First-principles data

Vanadium substituting for silicon in 4H-silicon carbide (quasi-cubic Si site, spin moment 0 μB in charge state +1 and 1 μB in charge state 0) was studied in hybrid DFT (HSE06), where its mass-weighted displacement ΔQ between the charge states (+1/0) equals 0.60 amu^½ Å and its largest displacement of an atom between the charge states (+1/0) equals 0.06 Å.
The P_{O} defect in α-aluminum oxide (overall spin moment 1 μB when the defect charge is 0, 0 μB when it is -1) was studied in DD-r2SCAN, where its mass-weighted displacement ΔQ between the charge states (0/-1) equals 1.27 amu^½ Å and its largest displacement of an atom between the charge states (0/-1) equals 0.12 Å.